| Compound | Case | Theory | Remark | Result |
|---|---|---|---|---|
| amorphous In-Zn mixed oxide with a molar In-to-Zn ratio of 5:1 | O atom (bonded to 4 In at 2.09 to 2.38 Å), quenched structure 5, no defects | HSE06 on r2SCAN geometries | such values missed their lab check; a learned potential made the glass | ¹⁷O quadrupole coupling constant (C_Q) 3.46 MHz |
| amorphous In-Ga mixed oxide with a molar In-to-Ga ratio of 1:1 | O atom (bonded to 1 In and 2 Ga; 2.77 Å from the defect) at an O vacancy holding one H (charge -1; as H on metal; the missing O was bonded to 2 In and 2 Ga; nearest metals Ga at 2.3 Å, In at 2.3 Å, Ga at 2.5 Å, In at 2.7 Å and Ga at 2.8 Å) | LAK on r2SCAN geometries | such values missed their lab check; a learned potential made the glass; it may ionize in a larger cell; metals trap two of the electrons, and in HSE06 such forms are almost never as stable as charge +1 | ¹⁷O quadrupole coupling constant (C_Q) 4.71 MHz |
| amorphous In-Ga-Zn oxide (In:Ga:Zn = 3:2:1) | O atom (bonded to 2 In and 1 Ga; 3.13 Å from the defect) at an O vacancy (charge 0; the missing O was bonded to 2 In and 1 Ga; nearest metals In at 1.5 Å, In at 1.8 Å, Ga at 2.2 Å, In at 3.6 Å and Ga at 3.7 Å) | HSE06 on r2SCAN geometries | such values missed their lab check; a learned potential made the glass; the structure isn't a minimum in HSE06 | ¹⁷O quadrupole coupling constant (C_Q) 5.65 MHz |
| amorphous Ga-Zn oxide (Ga:Zn = 5:1) | O atom (bonded to 3 Ga; 3.22 Å from the defect) at an O vacancy holding one H (charge -1; as H on metal; the missing O was bonded to 2 Ga and 1 Zn; nearest metals Ga at 1.4 Å, Ga at 1.8 Å, Zn at 2.8 Å, Ga at 3.2 Å and Ga at 3.3 Å) | r²SCAN | such values missed their lab check; a learned potential made the glass; metals trap two of the electrons | ¹⁷O quadrupole coupling constant (C_Q) -3.41 MHz; quadrupolar asymmetry parameter η<sub>Q</sub> 0.81 |
| amorphous In-Ga-Zn oxide (In:Ga:Zn = 5:1:6) | O atom (bonded to 3 In and 1 Ga at 1.87 to 2.43 Å), defect-free, quenched sample 7 | HSE06 on r2SCAN geometries | such values missed their lab check; a learned potential made the glass | ¹⁷O quadrupole coupling constant (C_Q) -3.90 MHz |
| amorphous In-Ga mixed oxide with a molar In-to-Ga ratio of 2:1 | O atom (bonded to 2 In and 1 Ga; 3.52 Å from the defect) at an O vacancy holding one H (charge +1; as H on metal; the missing O was bonded to 4 In; nearest metals In at 2.1 Å, In at 2.1 Å, In at 2.4 Å, In at 2.5 Å and Ga at 3.4 Å) | LAK on r2SCAN geometries | such values missed their lab check; a learned potential made the glass; the sign means little, as η is near 1 | ¹⁷O quadrupole coupling constant (C_Q) 3.00 MHz |
| amorphous In-Ga-Zn-O (In:Ga:Zn = 1:3:6) | O atom (bonded to 1 Ga and 2 Zn; to 1 Ga and 3 Zn without the defect; 2.49 Å from the defect) at an O vacancy (charge +2; the missing O was bonded to 1 Ga and 3 Zn; nearest metals Zn at 2.0 Å, Zn at 2.5 Å, Zn at 2.8 Å, Zn at 2.8 Å and Ga at 3.0 Å) | HSE06 on r2SCAN geometries | such values missed their lab check; a learned potential made the glass; includes a lasting rearrangement of the glass | ¹⁷O quadrupole coupling constant (C_Q) 4.21 MHz |
| amorphous Ga-Zn mixed oxide with a molar Ga-to-Zn ratio of 1:1 | O atom (bonded to 1 Ga and 2 Zn; 3.73 Å from the defect) at an O vacancy (charge 0; the missing O was bonded to 1 Ga and 3 Zn; nearest metals Zn at 1.5 Å, Zn at 1.6 Å, Zn at 1.9 Å, Ga at 1.9 Å and Zn at 3.7 Å) | LAK on r2SCAN geometries | such values missed their lab check; a learned potential made the glass | ¹⁷O quadrupole coupling constant (C_Q) 5.54 MHz |
| amorphous In-Zn mixed oxide with a molar In-to-Zn ratio of 2:1 | O atom (bonded to 2 In and 2 Zn at 1.97 to 2.24 Å), quenched structure 3, no defects | r²SCAN | such values missed their lab check; a learned potential made the glass; the sign means little, as η is near 1 | ¹⁷O quadrupole coupling constant (C_Q) 1.78 MHz; quadrupolar asymmetry parameter η<sub>Q</sub> 0.97 |
| a-InGaZnO<sub>4</sub> cooled at a rate of 3 × 10¹² K/s | O atom (bonded to 1 In and 3 Zn at 1.85 to 2.13 Å), quenched structure 6, no defects | r²SCAN | such values missed their lab check; a learned potential made the glass; the sign means little, as η is near 1 | ¹⁷O quadrupole coupling constant (C_Q) 2.65 MHz; quadrupolar asymmetry parameter η<sub>Q</sub> 0.90 |
| amorphous In-Ga-Zn-O (In:Ga:Zn = 2:1:3) | O atom (bonded to 4 Zn; 2.93 Å from the defect) at interstitial H (charge -1; as H on metal; nearest metals Zn at 1.7 Å, Zn at 1.7 Å, Zn at 2.6 Å, Zn at 2.7 Å and Zn at 3.0 Å) | LAK on r2SCAN geometries | such values missed their lab check; a learned potential made the glass; usually not the lowest form at this charge; includes a lasting rearrangement of the glass | ¹⁷O quadrupole coupling constant (C_Q) 1.27 MHz |
| amorphous In-Ga-Zn oxide (In:Ga:Zn = 4:1:1) | O atom (bonded to 4 In at 2.10 to 2.17 Å), defect-free, quenched sample 5 | HSE06 on r2SCAN geometries | such values missed their lab check; a learned potential made the glass | ¹⁷O quadrupole coupling constant (C_Q) 1.54 MHz |